DFT results

Co₃N₂ (I4/mmm) | PBEsol | net moment 0.14 μB per atom
PuZn2 (P6/mmm) | r²SCAN+SOC | net moment 1.74 μB per atom
MnFe₃Co₂Pt₄ (Pmm2) | PBEsol (remark: doubtful: a reported test of magnetic order or of stability may not show what is said of it) | net moment 1.03 μB per atom
CoPtCu₆ (P6̄m2) | HSE06 | net moment 0.24 μB per atom
ErAgTe₂ (P4̄2₁m) | mBEEF (remark: doubtful: the run may have ended in a false, metastable or unconverged electronic or spin state) | net moment 0.73 μB per atom
In₃TiSn₂O₆ (C2/c) | vdW-DF2 | net moment 0.04 μB per atom
BaLaNiRuO₆ (I4̄) | HSE06 (remark: doubtful: the run may have ended in a false, metastable or unconverged electronic or spin state) | net moment 0.30 μB per atom
Ti2OF5 (Imm2) | LAK | net moment 0.12 μB per atom